Compound & System & Method & Remark & Isotropic hyperfine interaction with the ²⁹Si nucleus [MHz] & Anisotropic HF interaction constant b for ²⁹Si (defined by A∥ = a + 2b) [MHz] \\
\hline
Si & F$_{\mathrm{i}}$–Zn$_{\mathrm{Si}}$ pair, charge 0, spin 1/2, about Cs symmetry, nucleus: Si with 4 Si at 2.36 Å, 3.7 Å from the atom with the most spin, mean of 2 alike & r2SCAN on HSE06 geometries & the isotropic part lacks core polarization & -15.3 & -3.77 \\
4H-SiC & P$_{\mathrm{Si}}$–F$_{\mathrm{C}}$ pair, 4H polytype, charge +1, spin 1/2, on the hexagonal site of Si and the quasi-cubic site of C, about C1 symmetry, nucleus: Si with 4 C at 1.88 to 1.89 Å, 2.94 Å from the atom with the most spin & PBEsol on HSE06 geometries & the isotropic part lacks core polarization & -33.2 & -2.15 \\